Computed values

With r2SCAN meta-GGA, we obtain for LiUS2 (R-3m) a volume per atom of 21.0 A^3/atom.
Calculations on Ta2Fe5GaB2 (P4/mbm) with r2SCAN meta-GGA yield a volume per atom of 11.1 A^3/atom.
With r²SCAN+rVV10, we obtain for tetragonal lanthanum zinc telluride (La$_5$ZnTe$_4$) (I4/m, No. 87) a volume per atom of 33.1 A^3/atom.
Calculations on monoclinic Ni-Pt-Cu compound Ni$_5$Pt$_2$Cu$_2$ (C2/m, No. 12) with r2SCAN meta-GGA yield a volume per atom of 11.9 A^3/atom.
Calculations on tetragonal palladium silver arsenide (Pd$_7$AgAs$_2$) (I4/mmm, No. 139) with r2SCAN meta-GGA yield a volume per atom of 16.2 A^3/atom.
Calculations on CuGe (P63/mmc) with r2SCAN meta-GGA yield a volume per atom of 15.2 A^3/atom.
Calculations on monoclinic hafnium cobalt nickel arsenide (Hf$_4$CoNiAs$_2$) (Pm, No. 6) with r2SCAN meta-GGA yield a volume per atom of 17.1 A^3/atom.
With r2SCAN meta-GGA, we obtain for orthorhombic Mg-Pd-Au compound Mg$_5$Pd$_6$Au (Immm, No. 71) a volume per atom of 15.7 A^3/atom.